| Crystal | Space group | Case | Theory | Volume [Å³/atom] |
|---|---|---|---|---|
| VTaSe₅ | I4mm, tetragonal | at 4.5 GPa | SevenNet-l3i5 (machine-learned potential) | 33.2 |